Calculations on the reaction Ge-H* + Si3H8 → Ge-SiH3* + SiH3(SiH3) on Si0.5Ge0.5(100)-(2×1), with one H on each dimer atom (1.22 nm² cell) with r2SCAN+rVV10 (remark: one random arrangement of the alloy) yield a Ge–Si bond length of the newly formed bond in the product of 2.37 Å.